DFT results

crystal, case, functional, remark, isotropic ¹⁹⁹Hg hyperfine coupling a [MHz], axial ¹⁹⁹Hg hyperfine coupling b (A∥ = a + 2b) [MHz]
3C-GaP, "Hg_Ga, charge 0, spin 1/2, about Cs symmetry, nucleus: Hg with 4 P at 2.47 to 2.54 Å, part of the defect, 2.54 Å from the atom with the most spin", PBEsol on HSE06 geometries, probably depends on the cell's size; sensitive to the k-mesh; the isotropic part lacks core polarization, -106, 39.3